DFT results

An In atom (bonded to 5 O at 2.05 to 2.27 Å) in amorphous InGaZnO₄ with a low mass density of 4.75 g cm⁻³ (no defects, quench #3) was studied in DFT-r2SCAN (remark: such values missed their lab check, which had only other elements; a learned potential made the glass), where its C_Q(¹¹⁵In) equals -175 MHz and its asymmetry parameter η of the electric field gradient tensor equals 0.58.